First-principles data

In4Pd6SnPb (C2/m), -0.5% biaxial strain in the (100) plane; DFT-PBEsol; electronic density of states near the Fermi level (within about 0.4 eV) 0.318 states/eV per atom; total energy per atom referenced to zero strain 0.455 meV per atom; average in-plane normal stress (+ tensile, − compressive) -0.789 GPa